Computed values

AlGa6Sc (P4/mmm); DFT-r2SCAN; volume-normalised absorption cross-section of a small spherical particle in water over 400–700 nm: 5.7 μm²/μm³; volume-normalised absorption cross-section of a small spherical particle in water over 700–1350 nm: 1.6 μm²/μm³
Eu2In (Pnma); DFT-r2SCAN; volume-normalised absorption cross-section of a small spherical particle in water over 400–700 nm: 25 μm²/μm³; volume-normalised absorption cross-section of a small spherical particle in water over 700–1350 nm: 7.0 μm²/μm³
U2Co2In (P4/mbm); DFT-r2SCAN; volume-normalised absorption cross-section of a small spherical particle in water over 400–700 nm: 13 μm²/μm³; volume-normalised absorption cross-section of a small spherical particle in water over 700–1350 nm: 4.1 μm²/μm³
AlAu3Ba (Immm); DFT-r2SCAN; volume-normalised absorption cross-section of a small spherical particle in water over 400–700 nm: 28 μm²/μm³; volume-normalised absorption cross-section of a small spherical particle in water over 700–1350 nm: 6.1 μm²/μm³
SrCaAg3 (Cmcm); DFT-r2SCAN; volume-normalised absorption cross-section of a small spherical particle in water over 400–700 nm: 37 μm²/μm³; volume-normalised absorption cross-section of a small spherical particle in water over 700–1350 nm: 6.6 μm²/μm³
LaPdAl4 (Cmcm); DFT-r2SCAN; volume-normalised absorption cross-section of a small spherical particle in water over 400–700 nm: 14 μm²/μm³; volume-normalised absorption cross-section of a small spherical particle in water over 700–1350 nm: 4.5 μm²/μm³
CuTiP2 (P4/nmm); DFT-r2SCAN; volume-normalised absorption cross-section of a small spherical particle in water over 400–700 nm: 12 μm²/μm³; volume-normalised absorption cross-section of a small spherical particle in water over 700–1350 nm: 4.0 μm²/μm³
RhNi2Co2 (C2/m); DFT-r2SCAN; volume-normalised absorption cross-section of a small spherical particle in water over 400–700 nm: 11 μm²/μm³; volume-normalised absorption cross-section of a small spherical particle in water over 700–1350 nm: 3.2 μm²/μm³
SnAu3Y2 (Pmm2); DFT-r2SCAN; volume-normalised absorption cross-section of a small spherical particle in water over 400–700 nm: 20 μm²/μm³; volume-normalised absorption cross-section of a small spherical particle in water over 700–1350 nm: 7.0 μm²/μm³
Pd4Zn8In (Pmm2); DFT-r2SCAN; volume-normalised absorption cross-section of a small spherical particle in water over 400–700 nm: 20 μm²/μm³; volume-normalised absorption cross-section of a small spherical particle in water over 700–1350 nm: 3.7 μm²/μm³
AlY2LaO (P4/mmm); DFT-r2SCAN; volume-normalised absorption cross-section of a small spherical particle in water over 400–700 nm: 21 μm²/μm³; volume-normalised absorption cross-section of a small spherical particle in water over 700–1350 nm: 4.3 μm²/μm³
NiS2 (R-3m); r2SCAN+rVV10; volume-normalised absorption cross-section of a small spherical particle in water over 400–700 nm: 17 μm²/μm³; volume-normalised absorption cross-section of a small spherical particle in water over 700–1350 nm: 4.0 μm²/μm³
Zn6Ir (Fm-3m); DFT-r2SCAN; volume-normalised absorption cross-section of a small spherical particle in water over 400–700 nm: 14 μm²/μm³; volume-normalised absorption cross-section of a small spherical particle in water over 700–1350 nm: 7.9 μm²/μm³
SrPtAl (Pnma); DFT-r2SCAN; volume-normalised absorption cross-section of a small spherical particle in water over 400–700 nm: 23 μm²/μm³; volume-normalised absorption cross-section of a small spherical particle in water over 700–1350 nm: 6.0 μm²/μm³
Ir5MoSc2B2 (P4/mbm); DFT-r2SCAN; volume-normalised absorption cross-section of a small spherical particle in water over 400–700 nm: 9.3 μm²/μm³; volume-normalised absorption cross-section of a small spherical particle in water over 700–1350 nm: 3.8 μm²/μm³
BaCu2 (P6/mmm); DFT-r2SCAN; volume-normalised absorption cross-section of a small spherical particle in water over 400–700 nm: 22 μm²/μm³; volume-normalised absorption cross-section of a small spherical particle in water over 700–1350 nm: 7.6 μm²/μm³
La6C2NS3 (C2/m); DFT-r2SCAN; volume-normalised absorption cross-section of a small spherical particle in water over 400–700 nm: 9.8 μm²/μm³; volume-normalised absorption cross-section of a small spherical particle in water over 700–1350 nm: 7.1 μm²/μm³
In2Rh3Zr2 (R-3m); DFT-r2SCAN; volume-normalised absorption cross-section of a small spherical particle in water over 400–700 nm: 12 μm²/μm³; volume-normalised absorption cross-section of a small spherical particle in water over 700–1350 nm: 5.5 μm²/μm³
SrLa2B18 (P4/mmm); DFT-r2SCAN; volume-normalised absorption cross-section of a small spherical particle in water over 400–700 nm: 7.5 μm²/μm³; volume-normalised absorption cross-section of a small spherical particle in water over 700–1350 nm: 23 μm²/μm³
NbHf3O (Pm-3m); DFT-r2SCAN; volume-normalised absorption cross-section of a small spherical particle in water over 400–700 nm: 16 μm²/μm³; volume-normalised absorption cross-section of a small spherical particle in water over 700–1350 nm: 4.2 μm²/μm³
AlCuNi (P63/mmc); DFT-r2SCAN; volume-normalised absorption cross-section of a small spherical particle in water over 400–700 nm: 22 μm²/μm³; volume-normalised absorption cross-section of a small spherical particle in water over 700–1350 nm: 6.6 μm²/μm³
Ba2Mg6Al3 (P-62m); DFT-r2SCAN; volume-normalised absorption cross-section of a small spherical particle in water over 400–700 nm: 19 μm²/μm³; volume-normalised absorption cross-section of a small spherical particle in water over 700–1350 nm: 7.1 μm²/μm³
Mo4VNb (P4/mmm); DFT-r2SCAN; volume-normalised absorption cross-section of a small spherical particle in water over 400–700 nm: 10 μm²/μm³; volume-normalised absorption cross-section of a small spherical particle in water over 700–1350 nm: 3.8 μm²/μm³
BiPd6Sb2 (P-62m); DFT-r2SCAN; volume-normalised absorption cross-section of a small spherical particle in water over 400–700 nm: 20 μm²/μm³; volume-normalised absorption cross-section of a small spherical particle in water over 700–1350 nm: 6.3 μm²/μm³